compound, symmetry, case, experiment, method, result
tetragonal Sr6BiS2ClF10, I4mm, (1 0 0) facet, -, r2SCAN+rVV10, γ_surf 0.74 J/m²
hexagonal WO3 (tungsten trioxide), P63, (11-20) facet, -, r2SCAN+U, γ_surf 0.66 J/m²
monoclinic HgGe2(BO3)2, P21/c, -, -, HSE06 hybrid DFT, net magnetization 0.00 μB/atom
MgMoAl2B8, P6/mmm, -, -, isotropic Eliashberg theory in r2SCAN, "superconducting critical temperature T_c (isotropic Migdal–Eliashberg, r2SCAN) 2.8 K"
monoclinic RuP4 (ruthenium tetraphosphide), P21/c, -, -, r2SCAN meta-GGA, shear modulus of elasticity 114 GPa; modulus of elasticity 276 GPa
PbTeO3, P41, "temperature: 300, mass of: Te, mass: 209.0", -, "Boltzmann equation in PET-MAD, on a structure that the potential relaxed and DFT didn't, with Te's mass set to 209", "average κ_L at 300 K (MLIP, BTE, one element's mass modified) 0.64 W/(m K); lattice thermal conductivity along the most conductive direction at 300 K from the Boltzmann transport equation (machine-learned potential, atomic mass of one element changed) 0.65 W/(m K); phonon thermal conductivity κ_ph in the lowest-κ direction at 300 K, from the Boltzmann equation with an ML potential and a modified mass for one element 0.62 W/(m K); ratio of κ_ph along the most conductive direction to that along the least conductive at 300 K with one element assigned a different mass (Boltzmann transport, ML force field) 1.05; MLIP-BTE mean phonon thermal conductivity κ_ph at 300 K with no isotopic disorder and the atomic mass of one element replaced 0.64 W/(m K); average phonon linewidth-to-frequency ratio at 300 K from the Boltzmann transport equation using a machine-learned potential with the mass of one element altered 7.75 %"
orthorhombic KGeTaO5, Pna21, -, -, r2SCAN meta-GGA, compression modulus 70 GPa
orthorhombic Y2HfS5, Pnma, -, -, HSE06 hybrid DFT, calculated minimum vertical gap between the valence and conduction bands 2.03 eV
Pd16S7, I-43m, spin-orbit: if heavy, -, r2SCAN meta-GGA, "r2SCAN resistivity of a square wire of width 8 nm at 300 K, including any spin-orbit correction 224.2 μΩ cm"
InAlN2, Pna21, -, "Al0.5In0.5N (alloy, wurtzite, P63mc): optical gap = 2.56 eV (film, sputtered on sapphire, degenerate n-type 10^20-10^21 cm-3, Burstein-Moss shifted)", HSE06 hybrid DFT, calculated minimum vertical gap between the valence and conduction bands 2.81 eV
hexagonal WMoTe4, P-6m2, temperature: 300, -, r2SCAN+rVV10, "r2SCAN Boltzmann-transport lattice thermal conductivity κ_l along the best-conducting direction at 300 K 25.52 W/(m K); mean κ_lat at 300 K with no phonon–isotope scattering (r2SCAN phonon BTE) 18.46 W/(m K); τ_4ph⁻¹/τ_tot⁻¹ for heat-carrying modes (r2SCAN-BTE, T = 300 K) 3.0 %; r2SCAN BTE mean free path Λ_50 at 50% thermal conductivity accumulation at 300 K 111.5 nm; lattice contribution to the thermal conductivity along a at 300 K (Boltzmann transport, r2SCAN functional) 25.52 W/(m K); component of the lattice thermal conductivity tensor along b at 300 K (DFT-r2SCAN, BTE) 25.52 W/(m K)"
SiP6SeCl2, P21/c, -, -, HSE06 hybrid DFT, calculated energy band gap 0.91 eV